Computed values

Within r2SCAN, ilmenite-type ZnGeO3 [R-3] is found to have a volume of 9.9 Å^3/atom.